Calculated properties

KAuC2 (P42/mmc), -2.4% biaxial strain in the (001) plane by DFT (PBEsol) → energy relative to the unstrained cell 22.50 meV/atom, mean in-plane stress, positive in tension -6.468 GPa
Zn3MgSe3Te (No. 38), (001) biaxial strain, ε = -3% by DFT (r2SCAN) → energy relative to the unstrained cell 10.26 meV/atom, mean in-plane stress, positive in tension -2.249 GPa
CsScS2 (P63/mmc), -4.5% uniaxial strain along [1-100] by MACE-MPA-0+D3(BJ) (machine-learned potential) → energy relative to the unstrained cell 11.74 meV/atom, uniaxial stress, positive in tension -3.241 GPa
In5PAs2Sb2 (Imm2), +3.6% shear strain between [100] and [001] by PET-MAD-S 1.6 (machine-learned potential) → energy relative to the unstrained cell 3.941 meV/atom, shear stress 1.158 GPa
Al2InNAs2 (No. 119), (001) biaxial strain, ε = +2% by SCAN+rVV10 → energy relative to the unstrained cell 6.265 meV/atom, mean in-plane stress, positive in tension 2.667 GPa
MgTe (No. 216), +2% uniaxial strain parallel to [001] by DFT-LDA → energy relative to the unstrained cell 0.983 meV/atom, uniaxial stress, positive in tension 0.492 GPa
L12 TiPd3 (Pm-3m), -3% uniaxial strain along [111] by OFR2 → energy relative to the unstrained cell 13.52 meV/atom, uniaxial stress, positive in tension -9.944 GPa
Zn2MgO3 (No. 156), (0001) biaxial strain, ε = +2% by DFT (r2SCAN) → energy relative to the unstrained cell 7.388 meV/atom, mean in-plane stress, positive in tension 5.118 GPa
wurtzite CdSe (No. 186), (0001) biaxial strain, ε = -1.5% by DFT (PBEsol) → energy relative to the unstrained cell 3.604 meV/atom, mean in-plane stress, positive in tension -1.299 GPa
SnZnP2 (No. 115), (001) biaxial strain, ε = +1.6% by PET-MAD-S 1.6 (machine-learned potential) → energy relative to the unstrained cell 3.557 meV/atom, mean in-plane stress, positive in tension 1.553 GPa
Zn3Mg2O5 (No. 139), biaxially strained by +3% in the (001) plane, cell otherwise fixed by DFT (r2SCAN) → energy relative to the unstrained cell 19.66 meV/atom, mean in-plane stress, positive in tension 10.18 GPa
Ta2LiNaS4 (No. 164), (0001) biaxial strain, ε = -1.5% by LDA+SOC → energy relative to the unstrained cell 5.405 meV/atom, mean in-plane stress, positive in tension -3.723 GPa
BiVO5 (No. 15), (001) biaxial strain, ε = -0.75% by PET-OMat-S+D3(BJ) (machine-learned potential) → energy relative to the unstrained cell 0.353 meV/atom, mean in-plane stress, positive in tension -0.518 GPa
SnGe (No. 216), biaxially strained by +4.5% in the (001) plane, cell otherwise fixed by GFN1-xTB (tight binding) → energy relative to the unstrained cell 45.43 meV/atom, mean in-plane stress, positive in tension 5.196 GPa
PbBaF6 (No. 148), shear strain of +4.5% between the [1-100] and [0001] directions by PET-MAD-S 1.6 (machine-learned potential) → energy relative to the unstrained cell 1.374 meV/atom, shear stress 0.668 GPa
ilmenite SnCdO3, (10-10) biaxial strain, ε = +1.2% by DFT (PBEsol) → energy relative to the unstrained cell 2.302 meV/atom, mean in-plane stress, positive in tension 2.342 GPa